crystal, symmetry, system, method, remark, ideal tensile strength (first peak of the true stress) [GPa], engineering tensile strain at the peak stress [%]
cubic Al1 Ru1, Pm-3m, "[111] tensile test at a constant confining pressure of 4 GPa, other stresses relaxed, stress and strain measured from the hydrostatically compressed state", RPBE, not checked against measurements; in r2SCAN an instability sets in before the peak, 22.9, 17.5